First-principles data

Ge3Zr2TiO9 [P3], B substituting for Ge (site 2 of 3), 1 in 9 | DFT (LDA) | total magnetic moment per cell: 1 μB | largest on-site spin moment: 0.243 μB